First-principles data

With EAM (force field), we obtain for L12 TiPt3 [Pm-3m] (on the lattice of TiAl3) an incompressibility of 100 GPa.
Calculations on SnCdO2 [P21/m] with PBEsol0 (remark: doubtful) yield a calculated direct band gap of 2.345 eV.
With AM05, we obtain for a sheet of TaSnSe4 (-1% biaxial strain in its plane) a density of electronic states g(E) within roughly 0.2 eV on either side of the Fermi level of 0.428 states/eV per atom, a strain energy Es of 1.536 meV/atom and an average in-plane stress (tensile positive) of -0.756 N/m.
Calculations on PtAu [P4/mmm] with PET-OMAD-S (machine-learned potential) yield a mean atomic volume of 15.9 A^3/atom.
Calculations on ordered W0.75Mo0.25O3 [Amm2] (-1.2% uniaxial deformation along [010]) with DFT (r2SCAN) yield a longest O bond length in the first coordination shell of 1.897 Å and an average strain perpendicular to the loading direction of 0.449 %.
Calculations on ordered Hf0.5Ti0.5C [C2/m] (+3.6% (100) biaxial strain, out-of-plane dimension fixed) with PET-OMAD-S (machine-learned potential) yield a strain energy Es of 47.21 meV/atom and a mean biaxial stress (tension positive) of 17.64 GPa.
Calculations on InAlP2 [P-4m2] with PET-OMAD-S (machine-learned potential) yield a mean atomic volume of 22.8 A^3/atom.
With DFT (r2SCAN), we obtain for SrIn2Si2 [I4/mmm] (lattice fixed to that of SrAg2Si2) an average nearest-neighbor distance of 2.628 Å and a ⟨d⟩ from the In site to its 4 NNs of 2.651 Å.
Calculations on LiPbTiH6 [F-43m] (+2% biaxial strain in the (001) plane, other dimensions held) with DFT-PBE yield an average nearest-neighbor distance of 1.942 Å, a shortest Li nearest-neighbour distance of 1.900 Å and a longest Li bond length in the first coordination shell of 1.964 Å.
Calculations on Mg3Y2P4 [P-43m] (lattice fixed to that of Mg3Y2As4) with mBJ yield a calculated electronic band gap of 2.05 eV.
With DFT-PBEsol, we obtain for SrMnPbBi [I4/mmm] (remark: not the ground state) a formation energy of -0.13 eV atom⁻¹.
With revPBE, we obtain for Co3Fe [Pm-3m] (remark: doubtful: it includes the strain energy of another functional's geometry) a formation energy of 0.01 eV atom⁻¹.